Computed values

Zr2ZnN (P63/mmc, No. 194) | DFT-r2SCAN | bulk elastic modulus 137 GPa
Cu8Be15Ga8AlTe32 (P-4, No. 81) | HSEsol | atomic volume 25 A^3/atom
TiTaN (111) surface (P2/m, No. 10) | DFT-r2SCAN | surface energy σ 2.6 J m⁻²
PbGe3Se4 (R3m, No. 160) | DFT-r2SCAN | electronic part of the relative permittivity at the r²SCAN level 17.00
half-Heusler LiMgP (F-43m) | r2SCAN+rVV10 | elastic shear modulus 47 GPa | elastic modulus (E) 111 GPa
Co3Ni9P4 (P1, No. 1) | DFT-r2SCAN | bulk elastic modulus 205 GPa
La11ScGa20O48 (F222) | DFT-HSE06 | calculated min. direct gap 4.83 eV | calculated band gap in the presence of spin-orbit coupling 4.82 eV | volumetric mass density 6.20 g/cm³ | energy relative to competing phases 14 meV per atom
TaTe4 (tantalum tetratelluride) (P4/mcc, No. 124) | DFT-r2SCAN | bulk elastic modulus 38 GPa
Ba3Sb2O8 (R-3m, No. 166) | DFT-r2SCAN | total magnetic moment per atom 0.0 μB per atom
TbBi2O4Br (001) surface (P4/mmm, No. 123) | HSE06, as a correction to r2SCAN+rVV10 (remark: 4f levels left out) | ionisation energy calculated with HSE06 7.35 eV | HSE06 electron affinity 5.12 eV
spinel zinc gallate (100) surface (Fd-3m, No. 227) | HSE06, as a correction to r2SCAN+rVV10 | ionisation energy calculated with HSE06 7.54 eV | E_vac − E_CBM (HSE06, most stable face) 3.08 eV
CaSc2O4 (calcium scandate) (Pnma, No. 62) | an optimally tuned hybrid (PBE-based) | calculated lowest direct band gap minus fundamental band gap from the optimally tuned hybrid 0.00 eV | short-range HFX fraction α_SR (tuned) 27.3 % | spread of the Wannier function used for tuning 1.10 Å²
Cu2ZnSiTe2S2 (C2), Cr on Si's site | the study of a defect (r2SCAN, against HSE06's band edges) | E_f(defect) at E_F = (E_V + E_C)/2 for the most favorable chemical potentials 1.09 eV
NaBiGeTe3 (P3m1, No. 156) | HSE06+D3 | atomic volume 29 A^3/atom
HfZr2N4 (Pnma) | DFT-r2SCAN | bulk elastic modulus 240 GPa
InSbSe3 (Pnma), (001) surface | r2SCAN+rVV10 | ionization energy 5.8 eV